- CaHg4S3Te2 (space group R3m): r2SCAN+rVV10 formation energy per atom -0.42 eV per atom
- Al2GaB6 (space group R-3m, #166): PET-MAD-S 1.6 (machine-learned potential) formation energy per atom 0.12 eV per atom
- L12 PdCu3 (space group Pm-3m, #221), at 3 GPa: GGA-PBEsol density of states N(E) averaged over approximately EF ± 0.2 eV 0.383 states/eV per atom, mean Fermi velocity ⟨vF⟩ 6.931 10⁵ m/s
- Ti2SiC (space group P4/mmm, #123), -1% uniaxial strain along [100]: DFT-LDA cell volume per atom 12.5 Å3/atom
- PdCuAl2 (space group Fm-3m, #225): AM05 lowest zone-center optical phonon frequency (negative if imaginary) 136.1 cm^-1
- VRhGe (space group F-43m, #216): PBE0-1/3 computed lowest direct band-gap energy E_dir 2.926 eV
- CsCl-type ZrCo: GGA-PBEsol (remark: not the ground state; without LO-TO splitting) highest-frequency Γ mode without LO–TO splitting 184 cm^-1
- GeS (space group Cmcm, #63): vdW-DF-C09 (remark: without LO-TO splitting) highest-frequency Γ mode without LO–TO splitting 406 cm^-1
- Sr2ZnO3 (space group Immm, #71): GGA-PBEsol lowest zone-center optical phonon frequency (negative if imaginary) -197.0 cm^-1, mean high-frequency relative permittivity 4.530, long-wavelength index of refraction (isotropic average) 2.128
- InAlSe2Te (space group Cm), -1.6% biaxial strain in the (001) plane: HSE06+D3(BJ) cell volume per atom 24.0 Å3/atom
- Ca2SiAl (space group Cmcm, #63): DFT-LDA formation energy per atom -0.39 eV per atom
- WRh5 (space group P-62m): GGA-PBEsol intrinsic resistivity at 300 K 15.5 μΩ-cm